Simulation summary

Task: estimate the r2SCAN-D4//ωB97X-D3(BJ) result for gaseous PMe2Ph (name: dimethyl(phenyl)phosphine) (remark: not checked against measurements).
Answer: vertical IP 7.81 eV and adiabatic ionization potential 7.16 eV

Task: estimate the PBE0-D3(BJ)//ωB97X-D3(BJ) result for gaseous Ti(GeH3)Cl3 (name: trichloro(germyl)titanium) (remark: not checked against measurements).
Answer: vertical IP 9.48 eV, adiabatic ionization energy (rearranged cation) 8.03 eV, EA (vertical) 2.18 eV, AEA 2.76 eV and anion vertical electron detachment energy (VEDE) 3.13 eV

Task: estimate the r2SCAN-D4//ωB97X-D3(BJ) result for gaseous ZrOI (name: iodooxozirconium) (remark: not checked against measurements).
Answer: vertical IP 7.10 eV, adiabatic ionization potential 7.08 eV and AEA 1.54 eV

Task: estimate the B2GP-PLYP-D3(BJ)//ωB97X-D3(BJ) result for gaseous Ir(EtCp)2 (name: bis(ethylcyclopentadienyl)iridium) (remark: not checked against measurements).
Answer: vertical IP 4.35 eV, adiabatic ionization potential 3.67 eV, AEA 0.66 eV and anion vertical electron detachment energy (VEDE) 1.46 eV

Task: estimate the B2GP-PLYP-D3(BJ)//ωB97X-D3(BJ) result for gaseous SiH(NH2) (name: amidohydridosilicon) (remark: not checked against measurements).
Answer: vertical IP 8.74 eV and adiabatic ionization potential 8.34 eV

Task: estimate the ωB97M-V//ωB97X-D3(BJ) result for gaseous CrO2HEt (name: ethylhydridodioxochromium) (remark: not checked against measurements; the double hybrid and the other functionals disagree).
Answer: vertical IP 10.59 eV

Task: estimate the ωB97M-V//ωB97X-D3(BJ) result for gaseous SiMe2F (name: fluorodimethylsilicon) (remark: not checked against measurements).
Answer: vertical IP 7.78 eV, adiabatic ionization potential 6.60 eV, EA (vertical) 0.57 eV and anion vertical electron detachment energy (VEDE) 1.75 eV

Q: What does r2SCAN-D4//ωB97X-D3(BJ) give for gaseous MgI2 (name: magnesium diiodide) (remark: this method's mean absolute error is over its lab check's limit)?
A: The vertical IP is 9.12 eV.

Task: estimate the CCSD(T)//ωB97X-D3(BJ) result for gaseous IrCl3(OH) (name: trichloro(hydroxo)iridium) (remark: not checked against measurements).
Answer: vertical IP 10.40 eV, adiabatic ionization potential 9.31 eV, EA (vertical) 4.14 eV, AEA 4.33 eV and anion vertical electron detachment energy (VEDE) 4.46 eV

Task: estimate the CCSD(T)//ωB97X-D3(BJ) result for gaseous SnH2(PH3) (name: dihydrido(phosphine)tin) (remark: not checked against measurements).
Answer: vertical IP 8.05 eV, adiabatic ionization potential 7.52 eV, adiabatic EA with the anion optimized to a complex of weakly interacting fragments 0.72 eV and VDE (anion optimizes to a loose complex of fragments) 1.29 eV

Q: What does r2SCAN-D4//ωB97X-D3(BJ) give for gaseous GeH3(SMe) (name: (methanethiolato)germane) (remark: not checked against measurements)?
A: The vertical IP is 8.80 eV and the adiabatic ionization potential is 8.57 eV.

Q: What does CCSD(T)//ωB97X-D3(BJ) give for gaseous InFCl (name: chlorofluoroindium) (remark: not checked against measurements)?
A: The vertical IP is 9.52 eV, the adiabatic ionization potential is 8.52 eV, the EA (vertical) is 2.80 eV, the AEA is 3.30 eV and the anion vertical electron detachment energy (VEDE) is 3.73 eV.

Task: estimate the B2GP-PLYP-D3(BJ)//ωB97X-D3(BJ) result for gaseous HfCl3(OSiH3) (name: trichloro(siloxo)hafnium) (remark: not checked against measurements).
Answer: vertical IP 11.69 eV, adiabatic ionization potential 10.86 eV, AEA 0.77 eV and anion vertical electron detachment energy (VEDE) 2.22 eV

Task: estimate the ωB97M-V//ωB97X-D3(BJ) result for gaseous AsF5 (name: arsenic pentafluoride) (remark: unsure, as CCSD(T) disagrees; the double hybrid and the other functionals disagree).
Answer: vertical IP 15.32 eV

Task: estimate the r2SCAN-D4//ωB97X-D3(BJ) result for gaseous SiCl2(NMe3) (name: dichloro(trimethylamine)silicon) (remark: not checked against measurements).
Answer: vertical IP 7.87 eV, adiabatic ionization potential 7.07 eV, adiabatic EA with the anion optimized to a complex of weakly interacting fragments 0.26 eV and VDE (anion optimizes to a loose complex of fragments) 2.98 eV

Task: estimate the CCSD(T)//ωB97X-D3(BJ) result for gaseous SiMe3(O2CH) (name: (formato)trimethylsilane) (remark: not checked against measurements).
Answer: vertical IP 10.75 eV and adiabatic ionization potential 9.43 eV